Calculated properties

Q: What does ωB97M-V/SMD//B3LYP-D4 give for the fourth intermediate in the aqueous cleavage of the Si-N bond of Si(NH2)3-N(SiH3)2 (a cluster model of silicon nitride) by HF with H3PO4 (3 further explicit waters, etchant at 1 mol/L, its parts already together, associative path; at this point: adduct)?
A: The Si-N Wiberg bond order (bond to the leaving group) is 0.76, the intrinsic atomic orbital charge on the leaving N is -1.33 e and the Si-O Wiberg bond order (new bond) is 0.73.

Task: estimate the rev-vdW-DF2 result for an ordered monolayer of the amine C18H39N (R-NH2 → RNH2*, R = octadecyl) on bare Al(111) (3.63 molecules per nm², 1 per cell).
Answer: number of gauche bonds in the tails 0 per cell, mean number of bonds to the surface 1 per molecule and bond length from the molecule's N to the surface's Al 2.14 Å

Task: estimate the harmonic transition-state theory on RPBE//rev-vdW-DF2 result for the reaction AlH(CH₃)₂* → AlH(CH₃)* + CH₃* on the Al/Ni termination of NiAl(110) precovered by PF₃ at 3.2 per nm² (periodic surface cell of 0.94 square nanometres).
Answer: log10 of the forward rate constant in s⁻¹ (200 °C) 7.9, log10 of the forward rate constant in s⁻¹ (300 °C) 8.8, log10 of the forward rate constant in s⁻¹ (400 °C) 9.4, log10 of the backward rate constant in s⁻¹ (300 °C, per site at unit coverages) 6.6 and log10 of the reaction probability per collision from the gas (300 °C, if the layer doesn't block it) -6.4

Task: estimate the HSE06 result for scandium and molybdenum co-doped tetragonal-phase HfO₂ (P42/nmc), at 6.25% and 3.12% of cation sites, respectively (zero pressure, one Hf₂₉Sc₂MoO₆₄ SQS) (remark: not checked against measurements; the tetragonal cell is distorted, and is tetragonal only on average).
Answer: calculated band gap (counting any defect levels) 3.8 eV

Q: What does transition-state theory with Eckart tunneling on PBE0-D3(BJ)//ωB97X-D3(BJ) give for the gas-phase reaction between RuO₄ and GeH₄ yielding the addition product RuO₂(GeH₃O)(OH) (remark: not checked against measurements; may be far slower at low pressure)?
A: The log10 of the rate constant in cm³ molecule⁻¹ s⁻¹ (100 °C, high-pressure limit) is -14.8, the log10 of the rate constant in cm³ molecule⁻¹ s⁻¹ (200 °C, high-pressure limit) is -14.3, the log10 of the rate constant in cm³ molecule⁻¹ s⁻¹ (300 °C, high-pressure limit) is -13.9 and the log10 of the rate constant in cm³ molecule⁻¹ s⁻¹ (400 °C, high-pressure limit) is -13.5.

Task: estimate the r2SCAN ΔSCF result for an added Al atom (bonded to 6 O at 1.89 to 2.11 Å; 2.1 Å into the amorphous Al2O3 from the electrode's outer plane) at Al on N's site (2.1 Å into the amorphous Al2O3 from the electrode's outer plane) in a stack of amorphous Al₂O₃ film with TiN(001) top and bottom electrodes and 5.2 × 10¹⁴ cm⁻² of extra oxygen (remark: atoms' shifts narrowly missed their lab check; one small model of the interface; the stack has a lower, rebuilt form; includes a wider rearrangement of the stack; atoms move off their sites; the oxide's binding energies are probably too high).
Answer: core-level Al 2p binding energy (from the Fermi level, calibrated to one measured line) 75.55 eV

Q: What does collision-limit rate theory on PBE0-D3(BJ)//ωB97X-D3(BJ) give for the gas-phase ligand exchange Sc(N(CH3)2)3 + Al(CH3)3 → Sc(N(CH3)2)2(CH3) + Al(N(CH3)2)(CH3)2 (remark: not checked against measurements; no saddle was found, and the real rate may be far lower; the pair may be trapped as a complex)?
A: The log10 of an upper bound on the rate constant in cm³ molecule⁻¹ s⁻¹ (100 °C, high-pressure limit) is -11.6, the log10 of an upper bound on the rate constant in cm³ molecule⁻¹ s⁻¹ (200 °C, high-pressure limit) is -11.0, the log10 of an upper bound on the rate constant in cm³ molecule⁻¹ s⁻¹ (300 °C, high-pressure limit) is -10.6 and the log10 of an upper bound on the rate constant in cm³ molecule⁻¹ s⁻¹ (400 °C, high-pressure limit) is -10.3.

Task: estimate the r2SCAN result for an O atom (bonded to 2 In and 2 Zn; 2.84 Å from the defect) at an O vacancy holding one H (charge +1; as H on metal; the missing O was bonded to 3 In and 1 Zn; nearest metals In at 2.1 Å, Zn at 2.4 Å, In at 2.6 Å, In at 2.7 Å and In at 3.0 Å) in a-InZnO (In:Zn = 2:1) (remark: not checked against measurements; a learned potential made the glass; includes a lasting rearrangement of the glass; without the cell's charged background, about 0.2 eV higher per unit of positive charge; with the core hole its sign may differ).
Answer: initial-state O 1s binding-energy shift (relative to its element's mean in the defect-free film) 0.16 eV and initial-state O 1s binding-energy shift (relative to the same atom without the defect) 0.16 eV

Task: estimate the result of a collision-limit estimate on r2SCAN-D4//PBE0-D3(BJ) for the gas-phase reaction AlMeF2 → AlF2 + Me (remark: not checked against measurements).
Answer: log10 of an upper bound on the high-pressure rate constant in s⁻¹ (200 °C) -18.8, log10 of an upper bound on the high-pressure rate constant in s⁻¹ (300 °C) -12.4 and log10 of an upper bound on the high-pressure rate constant in s⁻¹ (400 °C) -8.0

Q: What does r2SCAN molecular dynamics give for one impact of a neutral 25 eV Ar atom on monolayer WSe₂ (incidence angle 0° from the normal, aiming point displaced 0.1 Å from the centre of the widest gap between the outermost atoms, closest approach of the incident line 1.81 Å to one topmost Se and 1.94 Å to another, substrate temperature 0 K) (remark: one trajectory, not a mean)?
A: The greatest depth of the Ar (below the host's highest atom, negative above it) is 0.48 Å, the closest approach of the projectile to any Se atom is 2.00 Å, the closest approach of the projectile to any W atom is 2.30 Å, the greatest recoil energy of any of the slab's Se atoms is 2.30 eV and the greatest recoil energy of any of the slab's W atoms is 1.79 eV.

Q: What does r2SCAN+rVV10 give for the reaction Si-CH3 + CH3OH → Si-OCH3 + CH4 of one molecule with one Si-CH3 bond in Si₄₀C₄₄H₆₀ model of a-SiC:H at 42 at% H (one representative 1.88 Å bond, the attacked silicon having 4 C neighbours and the leaving C having 3 H and 1 Si neighbours at 106°, 108° and 120° from the bond, at the transition state) (remark: the glass is a bond-switching model)?
A: The Bader charge of the attacked Si is 2.77 e, the Bader charge of the leaving C is -0.52 e, the Bader charge of the molecule's O is -1.33 e and the Bader charge of the transferred H is 0.59 e.

Q: What does r2SCAN on HSE06 geometries give for a defect pair of a substitutional Zr impurity at the In site and a vacant In site (Zr_In–Va_In) in cubic indium oxide (charge -1, spin 1/2, on the In site with 6 O at a mean 2.18 Å and the In site with 6 O at a mean 2.19 Å, about C1 symmetry, nucleus: In with 6 O at 2.06 to 2.30 Å, 2.3 Å from the atom with the most spin) (remark: this charge is never the stable one; the isotropic part lacks core polarization)?
A: The isotropic ¹¹⁵In hyperfine coupling a is -162 MHz and the axial ¹¹⁵In hyperfine coupling b (A∥ = a + 2b) is -2.43 MHz.

Task: estimate the DLPNO-CCSD(T)/CBS//B3LYP-D4 plus ωB97M-V/SMD solvation result for Si-O bond breaking by F⁻(aq) in SiO₂ modeled as a Si(OH)₂F-OSiH₃ cluster (microsolvated with 1 extra H2O, 1 mol·L⁻¹ etchant, associative (via adduct)) (remark: this method missed its lab check; the change with temperature is unreliable; with so few waters the barrier may be far off).
Answer: log10 of the Eyring rate per bond in s⁻¹ (80 °C, 1 mol/L of etchant) 3.3

Task: estimate the r2SCAN+rVV10 result for the reaction SiH2CH3* + H* → SiH2* + CH4(g) (elimination from an adsorbed fragment; the group's CH3 leaves with the other site's H) at two neighbouring rebonded atoms at a step's foot (Si-SiH2CH3 and Si-H) on otherwise H-covered Si(001)-(2×1) with SB steps (rebonded) (4.73 nm² simulation cell) (remark: not checked against measurements; other bonds change too; the path's product lies well above the lowest).
Answer: reverse barrier (from the adsorbed products) 1.82 eV

Q: What does HISS give for a C dangling bond (backed by three Si) near the interface of Al2O3 on 4H-SiC(0001) (0.9 Å into the 4H-SiC from interface 2, the C face, (000-1), of 4H-SiC against Al2O3, total charge +1, reaction: C-H → bare C + H in a nearby bond) (remark: one path at one site in one model; the bonds that change differ from those named; the same calculation in HSE06 missed its lab check)?
A: The energy of the transition state relative to the neutral passivated site alone and a hole at the valence edge of 4H-SiC is 2.86 eV and the energy of the final state relative to the neutral passivated site alone and a hole at the valence edge of 4H-SiC is -0.16 eV.

Q: What does r2SCAN give for ordered Pt-for-Cu substitution (1 per 16 Cu sites) in copper (Fm3̄m) (neutral Im-3m Cu₁₅Pt cell, [110] uniaxial tensile loading, all other stresses relaxed to zero)?
A: The true tensile stress (at 1% tensile strain) is 1.45 GPa, the true tensile stress (at 2.5% tensile strain) is 3.21 GPa, the true tensile stress (at 5% tensile strain) is 5.00 GPa, the true tensile stress (at 6.2% tensile strain) is 5.38 GPa, the true tensile stress (at 7.5% tensile strain) is 5.51 GPa and the true tensile stress (at 8.8% tensile strain) is 5.30 GPa.

Q: What does PBEsol on HSE06 geometries give for a defect pair of a substitutional Ca impurity at the Al site and a substitutional Zn impurity at the Al site (Ca_Al–Zn_Al) in aluminum nitride (charge -1, spin 1/2, about Cs symmetry, nucleus: Al with 4 N at 1.87 to 1.90 Å, 4.5 Å from the atom with the most spin, mean of 2 alike)?
A: The quadrupole coupling eQVzz/h of ²⁷Al is 2.41 MHz and the net spin on the atom (in its Voronoi cell) is 0.004 electrons.

Task: estimate the r2SCAN+rVV10 result for SF₆ adsorbed on the clean Cu₂O(111) surface (coverage 0.81 × 10¹⁴ cm⁻², molecular state) (remark: at best metastable, as a reacted form is lower in r2SCAN+rVV10).
Answer: deformation energy of the surface 0.00 eV, deformation energy of the adsorbate 0.01 eV, interaction energy of the deformed adsorbate and surface -0.37 eV and nonlocal dispersion term of the adsorption energy -0.26 eV

Q: What does r2SCAN give for a substitutional Li impurity at the Ti site (Li_Ti) in tetragonal perovskite barium titanate (remark: the perfect host is probably unstable at 0 K)?
A: The unpaired electrons (charge 0) is 1, the unpaired electrons (charge -1) is 0.0 and the unpaired electrons (charge -3) is 0.0.

Task: estimate the PBEsol result for diffusion of the pair of substitutional Sn and a vacancy on Al sites along the (112)[1-10] symmetric tilt grain boundary in θ-CuAl2 (remark: not checked against measurements; a lower path may exist).
Answer: migration barrier (along [1-10]) 1.40 eV, migration barrier (along [11-1]) 1.40 eV, migration barrier in the easiest direction minus the bulk's 0.69 eV and migration barrier in the easiest direction minus the bulk's, plus the segregation energy -0.48 eV

Task: estimate the r2SCAN ΔSCF on r2SCAN+rVV10 geometries result for a Mo atom (bonded to 2 O and 2 Cl, and to O and F of the surface) of intact adsorbed MoO2Cl2 on fluorinated wurtzite ZnO(10-10), with 11.9 F per nm² (coverage 0.75 per nm²) (remark: its lab check passed, but had no case like this; the surface is metastable, as it has a lower form; partly dissociated, with a bond stretched by over 18%; its calibration, in a metal, may not carry over; at best metastable, as a reacted form is lower; a bond of the surface opens; less sure, as electrons probably drifted into a level that the hole pulls down; functionals disagree widely; less sure for a transition metal in a compound).
Answer: core-level Mo 3d5/2 binding energy (from the vacuum level of the adsorbate-free surface, calibrated to one measured line) 239.16 eV

Task: estimate the r2SCAN+rVV10//rev-vdW-DF2 result for cyclo[C(CH₂)CHCHCHCH]* → cyclo[C(CH)CHCHCHCH]* + H* on Hf/N-terminated HfN(100) (remark: not checked against measurements).
Answer: reaction energy (each species adsorbed separately) 0.63 eV

Task: estimate the r2SCAN result for an O atom (of a hydroxyl; neighbours In at 2.22 Å (which has 6 O), In at 2.24 Å (5 O), In at 2.41 Å (4 O); H at 0.989 Å; 0.99 Å from the defect) at interstitial H (charge -1; as a hydroxyl; nearest metals Ga at 2.4 Å, In at 2.5 Å, In at 2.6 Å, In at 2.6 Å and In at 2.9 Å) in a-InGaO (In:Ga = 2:1) (remark: such values missed their lab check; a learned potential made the glass; it may ionize in a larger cell; metals trap two of the electrons, and in HSE06 such forms are almost never as stable as charge +1).
Answer: quadrupole coupling C_Q of ¹⁷O -4.42 MHz and field-gradient asymmetry η 0.10

Q: What does transition-state theory on ωB97M-V//r2SCAN+rVV10 give for the ligand transfer F* + BBr3 → Br* + BFBr2, which hands Br to a top Al atom (originally bonded to 6 F) on α-AlF3(01-12) at its sixfold site (1.92 nm² cell) (remark: r2SCAN+rVV10 missed its lab check on barriers; the products lie above the transition state)?
A: The log10 of the rate of crossing the barrier in s⁻¹ (from the gas at 1 Torr, per free site, 350 °C) is 4.4, the log10 of the rate constant of crossing the barrier in s⁻¹ (from the adsorbed state, 150 °C) is 6.2, the log10 of the rate constant of crossing the barrier in s⁻¹ (from the adsorbed state, 250 °C) is 7.6 and the log10 of the rate constant of crossing the barrier in s⁻¹ (from the adsorbed state, 350 °C) is 8.5.